Simulation summary

With G₀W₀@r²SCAN, with spin-orbit coupling where it matters, averaged at 300 K, over all directions, we obtain for BaIn2P2 (P21/m) an average hole effective mass (G0W0) of 0.675 m_0.